Simulation summary

Compound  Symmetry  Case  Functional  Remark  Electron affinity (EA) [eV]
Ag2ThBa2Se5  C2/m  (100) slab, 12.7-Å-thick slab  hybrid DFT (HSE06)  -  2.94
B7N4P3  Cm  atomically thin sheet, layer count 2  r2SCAN+D3(BJ)  doubtful  3.30
TlO3Cl  R3m  (11-20) slab, 8.9-Å-thick slab  DFT-PBEsol  -  2.58
Li2Ba2SbBi  P-6m2  (11-20) surface, 9.8 Å film  DFT (LDA)  -  2.77
HfCu2S3  P2_1/m  (010) slab, 5.5-Å-thick slab  DFT (r2SCAN)  -  4.85
Pb3SeTe2  P4/nmm  (001) slab, 18.8-Å-thick slab  DFT-PBEsol  -  3.93
SnPb4S4Se  Cm  (010) slab, 4.2-Å-thick slab  DFT-PBEsol  -  3.21
SnRbCl3  P2_1/m  (100) slab, 16.5-Å-thick slab  hybrid DFT (HSE06)  -  2.28
CdMgSSe  Pmn2_1  (100) slab, 10.4-Å-thick slab  DFT (LDA)  -  4.17
W3Mo2S6Se4  Cm  sheet, 1 layer  TASK  -  3.76
CaLa2HfO6  P21/c  (010) surface, 6.0 Å film  HISS+SOC  -  1.59
Sc2Ga3AlN6  C2/m  (100) surface, 13.6 Å film  r2SCAN+SOC  -  2.91
InSb3S6  Cmc2_1  atomically thin sheet, layer count 2  r2SCAN+D3(BJ)  -  4.38
Hg2CdSe2Te  Cmc2_1  (110) slab, 19.8-Å-thick slab  r2SCAN+D3(BJ)-ATM  -  4.80
SnAg2BeS4  I-4  (100) slab, 5.6-Å-thick slab  DFT-PBEsol  -  3.74
SrRbSb  P4/nmm  (100) slab, 8.4-Å-thick slab  vdW-DF2  -  2.44